Computed values

(101)-oriented tetragonal NbPt$_{3}$Al$_{2}$ surface (space group #123), slab thickness = 10.9 Å by DFT (r2SCAN) -> surface energy γ 1.93 J/m²
(001)-oriented cubic EuPtGe surface (space group #198), slab thickness = 6.5 Å by hybrid DFT (HSE06) (remark: doubtful: it includes the strain energy of another functional's geometry) -> surface energy γ 1.12 J/m²
(110)-oriented monoclinic NbWMo surface (space group #12), slab thickness = 7.8 Å by DFT (PBEsol) -> surface energy γ 3.43 J/m²
(10-11)-oriented trigonal Ba$_{2}$SH$_{2}$ surface (space group #164), slab thickness = 10.2 Å by DFT (LDA) (remark: doubtful: it includes the strain energy of another functional's geometry) -> surface energy γ 0.78 J/m²
Ru2CoCuAl2 (space group P4/mmm), (101) surface, 8.3 Å film by SevenNet-0 (machine-learned potential) -> surface energy γ 2.33 J/m²
Pd2Si (space group Fm-3m), (110) surface, 12.0 Å film by DFT (r2SCAN) -> surface energy γ 1.20 J/m²
Cd2Zn3S2Te3 (space group R3m), (11-20) surface, 8.4 Å film by PET-OMat-S (machine-learned potential) -> surface energy γ 0.16 J/m²
TiWN2 (space group P3m1), (11-20) surface, 6.1 Å film by HSEsol (remark: doubtful: it includes the strain energy of another functional's geometry) -> surface energy γ 1.44 J/m²
(110)-oriented elpasolite Rb$_{2}$NaCrF$_{6}$ surface, slab thickness = 8.9 Å by hybrid DFT (HSE06) -> surface energy γ 0.45 J/m²
(010)-oriented monoclinic Ca$_{2}$Pd$_{2}$Ga surface (space group #15), slab thickness = 5.6 Å by MACE-MPA-0 (machine-learned potential) -> surface energy γ 0.84 J/m²
(010)-oriented monoclinic ZrTiN surface (space group #12), slab thickness = 9.5 Å by WC (remark: doubtful: it includes the strain energy of another functional's geometry) -> surface energy γ 2.34 J/m²
RbKCl2 (space group Fm-3m), (110) surface, 10.8 Å film by OFR2 (remark: doubtful: it includes the strain energy of another functional's geometry) -> surface energy γ 0.24 J/m²
(100)-oriented orthorhombic PtSi$_{2}$ surface (space group #58), slab thickness = 11.3 Å by HSE12+SOC (remark: doubtful: it includes the strain energy of another functional's geometry) -> surface energy γ 2.19 J/m²
SnAg2BeSe4 (space group I-4, No. 82), (100) face, 8.8 Å film by r2SCAN+rVV10 (remark: doubtful: it includes the strain energy of another functional's geometry) -> surface energy γ 0.79 J/m²
(010)-oriented monoclinic ThTlTe$_{2}$Br surface (space group #11), slab thickness = 8.9 Å by DFT (PBEsol) -> surface energy γ 0.43 J/m²
orthorhombic TlI$_{3}$ (thallium(I) triiodide) (space group #62), (001) surface plane, slab thickness = 9.6 Å by DFT (r2SCAN) -> surface energy γ 0.08 J/m²
(100)-oriented monoclinic TiRuO$_{3}$ surface (space group #11), slab thickness = 10.4 Å by PBEsol+U (remark: doubtful: it includes the strain energy of another functional's geometry) -> surface energy γ 1.28 J/m²
(110)-oriented tetragonal Au$_{5}$Zn$_{4}$Al surface (space group #123), slab thickness = 4.5 Å by hybrid DFT (HSE06) (remark: doubtful: it includes the strain energy of another functional's geometry) -> surface energy γ 0.73 J/m²
Cu2SnTe3 (space group Imm2), (010) surface, 19.3 Å film by DFT (r2SCAN) -> surface energy γ 0.30 J/m²
(11-20)-oriented hexagonal BaPtZn surface (space group #194), slab thickness = 4.4 Å by PET-OMat-S (machine-learned potential) -> surface energy γ 0.51 J/m²
(010)-oriented monoclinic MgCd$_{5}$Te$_{6}$ surface (space group #8), slab thickness = 20.6 Å by MACE-MPA-0 (machine-learned potential) -> surface energy γ 0.17 J/m²
(110)-oriented tetragonal Ag$_{4}$Cu surface (space group #87), slab thickness = 13.4 Å by hybrid DFT (HSE06) (remark: doubtful: it includes the strain energy of another functional's geometry) -> surface energy γ 0.97 J/m²
(11-20)-oriented hexagonal TiNbCAs surface (space group #187), slab thickness = 6.5 Å by PET-MAD-S 1.6 (machine-learned potential) -> surface energy γ 2.39 J/m²
(100)-oriented tetragonal AgHg$_{2}$AlS$_{4}$ surface (space group #121), slab thickness = 8.6 Å by DFT (LDA) (remark: doubtful: it includes the strain energy of another functional's geometry) -> surface energy γ 0.54 J/m²